compound, symmetry, system, functional, calculated electronic band gap [eV]
ScCu3Ga2O6, No. 164, cell parameters taken from ScCu3In2O6, evGW0@r2SCAN, 1.71